Computed values

Compound  Case  Method  Remark  Net spin on the atom (in its Voronoi cell) [electrons]  Net s spin on the atom (in its PAW sphere) [electrons]  Net p spin on the atom (in its PAW sphere) [electrons]
Si-I  Sn–F complex (Sn_Si–F_i), charge 0, spin 1/2, about Cs symmetry, nucleus: F with 1 Si at 1.66 Å and 1 Sn at 2.20 Å, part of the defect, 2.2 Å from the atom with the most spin  HSE06 hybrid DFT  this charge is never the stable one; probably depends on the cell's size  0.024  0.002  0.002